{"compound": "Al7Sb5As2", "space_group": "R3m, rhombohedral", "system": "+2% biaxial strain in the (0001) plane, other dimensions held", "method": "HSE06", "theoretical minimum direct band gap [eV]": 1.015}